First-principles data

Crystal  System  Theory  Remark  Thermochemical threshold E_th(0 K) [eV]
gas-phase EI fragmentation pathway ZnHI + e⁻ → ZnI + H⁺ + 2e⁻  -  ωB97M-V//ωB97X-D3(BJ)  not checked against measurements  16.73
reaction VO(NH2)(g) + e⁻ → VO(g) + NH2⁻(g)  -  PBE0-D3(BJ)//ωB97X-D3(BJ)  not checked against measurements  2.62
the gas-phase dissociative ionization e⁻ + Sn(OH)3 → Sn(OH)2 + OH⁺ + 2 e⁻  -  PBE0-D3(BJ)//ωB97X-D3(BJ)  not checked against measurements  14.73
gas-phase dissociative ionization e⁻ + NHMe → CH3 + NH⁺ + 2 e⁻  parent molecule: methylaminyl radical  B2GP-PLYP-D3(BJ)//ωB97X-D3(BJ)  not checked against measurements; a ground state's spin is unsure  16.75
gas-phase dissociative electron attachment e⁻ + Mo(iPr)Cl5 → Mo(iPr)Cl4 + Cl⁻  -  PBE0-D3(BJ)//ωB97X-D3(BJ)  not checked against measurements  -2.04
ion-pair production in the gas phase (e + SiS2 → SiS⁺ + S⁻ + e)  -  B2GP-PLYP-D3(BJ)//ωB97X-D3(BJ)  not checked against measurements  11.69
gas-phase EI fragmentation WCl3 + e⁻ → [WCl2]⁺ + Cl + 2e⁻  -  B2GP-PLYP-D3(BJ)//ωB97X-D3(BJ)  not checked against measurements  12.41
gas-phase dissociative electron attachment e⁻ + WO2(OH)(OtBu) → WO2(OH) + OtBu⁻  -  B2GP-PLYP-D3(BJ)//ωB97X-D3(BJ)  not checked against measurements  3.22
the gas-phase dissociative electron attachment e⁻ + Co(CO)(NO)(PF3) → Co(NO)(PF3)⁻ + CO  -  r2SCAN-D4//ωB97X-D3(BJ)  not checked against measurements  0.46
electron-impact fragmentation of CH3CCl3 gas into a rearranged CCl3CH2⁺ cation and the atomic anion H⁻  parent molecule: 1,1,1-trichloroethane  B2GP-PLYP-D3(BJ)//ωB97X-D3(BJ)  not checked against measurements  11.38
the gas-phase dissociative electron attachment e⁻ + Ta(NtBu)(NEtMe)2 → Ta(NtBu)(NEtMe)⁻ + NEtMe  -  B2GP-PLYP-D3(BJ)//ωB97X-D3(BJ)  not checked against measurements  3.45
the gas-phase dissociative ionization e⁻ + PbO → Pb + O⁺ + 2 e⁻  -  B2GP-PLYP-D3(BJ)//ωB97X-D3(BJ)  not checked against measurements; an atom's spin-orbit lowering may be too small  17.89
PH3⁺ + Ru⁻ ion-pair channel in gas-phase electron–Ru(PH3) collisions  -  ωB97M-V//ωB97X-D3(BJ)  not checked against measurements; a species has a lower, rearranged form; an atom's spin-orbit lowering may be too small  10.16
gas-phase dissociative ionization e⁻ + ScCl3(OMe2) → ScCl2(OMe2) + Cl⁺ + 2 e⁻  -  ωB97M-V//ωB97X-D3(BJ)  not checked against measurements  18.14
gas-phase dissociative electron attachment e⁻ + ZnH(NEtMe) → Zn(NEtMe)⁻ + H  -  ωB97M-V//ωB97X-D3(BJ)  not checked against measurements  2.15
gas-phase ion-pair formation e⁻ + Ru(allyl)(CO)3 → Ru(CO)3⁻ + allyl⁺ + e⁻  -  PBE0-D3(BJ)//ωB97X-D3(BJ)  not checked against measurements  8.95